a slab model of the tetragonal ZrO2 (101) surface (P42/nmc, free-standing, 5 cation layers) (Miller indices referred to a 3.6 × 3.6 × 5.2 Å cell, NH substituted for O, 4 per 45 Å² surface cell on each side) was studied in PBEsol on r2SCAN+rVV10 geometries (remark: not checked against measurements; sensitive to the arrangement of H), where its magnitude of the vacuum-level step across the film equals 0.06 eV.